Simulation summary

CoPtSe₄, Al_Co in a sheet, on 1 of 6 sublattice sites by BEEF-vdW -> work function φ 5.82 eV
MgYSn2 in I4/mmm by DFT-LDA -> density of states N(E) averaged over approximately EF ± 0.2 eV 0.445 states/eV per atom, average Fermi velocity 6.452 10⁵ m/s